Compound; Space group; Case; Method; Remark; Result
amorphous mixed oxide of indium, gallium and zinc in the atomic proportions 2:3:1; -; "O atom (neighbours Ga at 1.89 Å (which has 4 O), Ga at 1.97 Å (4 O), In at 2.20 Å (5 O); 1.97 Å from the defect) at an O vacancy (charge +2; the missing O was bonded to 1 In and 2 Ga; nearest metals Ga at 2.0 Å, In at 2.0 Å, Ga at 3.0 Å, Ga at 3.1 Å and Ga at 3.5 Å), 1 eV broadening, energy scale calibrated to ZnO's measured peak"; r²SCAN with a full core hole; "such values missed their lab check; a learned potential made the glass"; "onset of the O K-edge absorption (where the cross-section reaches 0.25 Mb) 531.88 eV; centroid of the O K-edge absorption (over 528 to 548 eV) 538.47 eV; peak energy of the O K-edge absorption (1st of 4 peaks) 533.1 eV; peak energy of the O K-edge absorption (2nd of 4 peaks) 536.9 eV; peak energy of the O K-edge absorption (3rd of 4 peaks) 539.9 eV; peak energy of the O K-edge absorption (4th of 4 peaks) 543.7 eV"
bare Mo(110); -; ordered monolayer of the alcohol C8H18O (R-OH → RO* + ½ H2, R = octyl); rev-vdW-DF2; this kind of calculation missed its lab check; packing density with the lowest energy per molecule (out of 3.58, 4.09 and 4.77) 3.58 molecules/nm²
In2O3 in the amorphous phase; -; O atom (of those within 4 Å) whose 1s level changes most at an O vacancy holding two H (charge 0); r²SCAN; "such values missed their lab check; a learned potential made the glass; some sites aren't minima in HSE06; some sites include a lasting rearrangement of the glass"; "size of the quadrupole coupling C_Q of ¹⁷O (mean over 7 sites) 3.30 MHz; size of the quadrupole coupling C_Q of ¹⁷O (lowest of 7 sites) 1.61 MHz; size of the quadrupole coupling C_Q of ¹⁷O (highest of 7 sites) 5.52 MHz; scatter (1σ) of the size of the quadrupole coupling C_Q of ¹⁷O (over 7 sites) 1.25 MHz; size of the quadrupole coupling C_Q of ¹⁷O (mean over the 3 sites where it's bonded to 3 In) 4.28 MHz; size of the quadrupole coupling C_Q of ¹⁷O (mean over the 4 sites where it's bonded to 4 In) 2.56 MHz"
amorphous SiO2 with 4.1 OH/nm²; -; "band of the symmetric C-H stretch of CH3 bonded to C (mixed with the symmetric C-H stretch of CH2 bonded to C and O; one mode per cell) at the reacting site after the step O-H* + SiMe3(OEt) → O-SiMe2(OEt)* + CH4, 1.5 nm² cell"; r²SCAN+rVV10; "not checked against measurements; one small patch, and a learned potential made the glass; the product may have lower forms"; infrared intensity (per cell, field normal to the surface) 0.1 km/mol
baddeleyite-type hafnium oxide; -; substitutional aluminum on the hafnium site adjacent to substitutional tantalum on the hafnium site, in its lowest form at each charge; r²SCAN; "the supercell may bias an open shell's anisotropy; not checked against measurements"; "slope of the formation energy with tensile biaxial strain in the (001) plane (charge -1, Fermi level at the valence band top) 215 meV/%; slope of the formation energy with tensile strain under uniaxial stress along [100] (charge -1, Fermi level at the valence band top) -8 meV/%"
4H-silicon carbide; P63mc; substitutional vanadium on the silicon site adjacent to a hydrogen interstitial, 4H polytype, charge -1, spin 1/2, on the hexagonal site of Si, about Cs symmetry, nucleus: V with 1 H at 1.66 Å and 4 C at 1.97 to 2.07 Å, part of the defect and with the most spin; PBEsol on HSE06 geometries; "transition-metal guests' couplings missed their lab check; a mean over unlike nuclei or directions; the orbital term is left out, and may be large"; "isotropic ⁵¹V hyperfine coupling a -63.9 MHz; axial ⁵¹V hyperfine coupling b (A∥ = a + 2b) -75.0 MHz"
Nb_6/GaN(10-10) (clean surface); -; unreacted with the surface; PBEsol; "the same calculation in r2SCAN+rVV10 missed its lab check; a larger cell may hold a lower, longer shape; rests on an intact structure that is metastable against reacting with the surface; the flat form isn't level"; energy of the heaped or upright form less the flat-lying form 0.61 eV
carbon; Fd-3m; substitutional aluminum adjacent to substitutional sulfur, charge +1, atom: C with 3 C at 1.52 to 1.54 Å and 1 S at 1.70 Å, 1.7 Å from the defect; r²SCAN ΔSCF; "such values missed their lab check; one k-point can split like atoms by about 0.3 eV"; "core-level C 1s binding-energy shift (relative to the perfect crystal) 1.49 eV; initial-state part of the C 1s shift (relative to the perfect crystal) 1.70 eV; final-state (screening) part of the C 1s shift (relative to the perfect crystal) -0.21 eV"
rock-salt CaO supercell with 1 of its 16 Ca atoms replaced by Mg; -; stress-free, space group Im-3m, pseudocubic axes a ≤ b ≤ c; LDA; the same calculation in PBEsol on the r2SCAN+rVV10 structure missed its lab check; "optical permittivity along a 3.86; optical permittivity along b 3.86; optical permittivity along c 3.86"
pristine (10-10)-oriented slab of wurtzite-phase ZnO; -; "surface Zn atom (bonded to 3 O, and to F of the adsorbate; 1.0 Å below the adsorbate-free surface's top heavy atom; one of 3 alike) beside reacted MoF6 (split into F5MoO (with O from the slab, on Zn) and F (on Zn)), coverage 0.75 per nm²"; r²SCAN ΔSCF on r²SCAN+rVV10 geometries; "its lab check passed, but had no case like this; its calibration, in a metal, may not carry over; other products may be lower"; core-level Zn 2p3/2 binding energy (from the vacuum level of the adsorbate-free surface, calibrated to one measured line) 1026.31 eV
the gas-phase protolysis Al(CH3)3 + CH3SH → Al(CH3S)(CH3)2 + CH4; -; -; transition-state theory with Eckart tunneling on ωB97M-V//ωB97X-D3(BJ); this method missed its lab check on rates; "log10 of the rate constant in cm³ molecule⁻¹ s⁻¹ (100 °C, high-pressure limit) -17.2; log10 of the rate constant in cm³ molecule⁻¹ s⁻¹ (200 °C, high-pressure limit) -16.6; log10 of the rate constant in cm³ molecule⁻¹ s⁻¹ (300 °C, high-pressure limit) -16.1; log10 of the rate constant in cm³ molecule⁻¹ s⁻¹ (400 °C, high-pressure limit) -15.7"
Si(111) with a full monolayer of CH3 in on-top sites; -; "F atom (in ClF, which has no bond to the surface; bonded to Cl) of reacted ClF3 (split into ClF (with no bond to the surface), CH3F (with CH3 from the slab, with no bond to the surface) and F (on Si)), coverage 0.87 per nm²"; PBEsol ΔSCF on r²SCAN+rVV10 geometries; "other products may be lower; less sure, as electrons probably drifted into a level that the hole pulls down; a charge-transfer final state, so the main line may lie higher"; core-level F 1s binding energy (from the vacuum level of the adsorbate-free surface, calibrated to one measured line) 688.86 eV
V_N–O complex near the Si3N4/polar GaN interface; -; 1.4 Å into the GaN from interface 1, the Ga face, (0001), of GaN against Si3N4; TASK; "one site in one model; shallow levels aren't counted"; stable charge across the gap of GaN 1 e
amorphous In-Ga-Zn oxide (In:Ga:Zn = 3:1:2); -; "O atom (bonded to 3 In and 1 Ga; 3.32 Å from the defect) at interstitial H (charge +1; as a hydroxyl; nearest metals Zn at 2.5 Å, In at 2.5 Å, In at 2.8 Å, In at 2.9 Å and Ga at 2.9 Å)"; r²SCAN; "not checked against measurements; a learned potential made the glass; without the cell's charged background, about 0.2 eV higher per unit of positive charge; with the core hole its sign may differ"; "initial-state O 1s binding-energy shift (relative to its element's mean in the defect-free film) 0.80 eV; initial-state O 1s binding-energy shift (relative to the same atom without the defect) 0.11 eV"
the reaction (CH3)2NNH2* → N(CH3)2* + NH2* on Rh(111) precovered with 3.0 CH2CHCH2 per nm²; -; 1.01 nm² cell; optB88-vdW//rev-vdW-DF2; "the same calculation in rev-vdW-DF2 missed its lab check on clean surfaces' barriers; any barrier to entering the layer is left out"; energy of the transition state relative to the gas-phase reactant -0.57 eV
the reaction Al(CH3)2* → Al(CH3)* + CH3* on Al/Co-terminated CoAl(110) precovered with 14.3 Al per nm²; -; 0.91 nm² cell; harmonic transition-state theory on rev-vdW-DF2; "this method missed its lab check on clean surfaces' barriers; no saddle, as the path falls straight to the products"; log10 of the backward rate constant in s⁻¹ (300 °C, per site at unit coverages) 2.9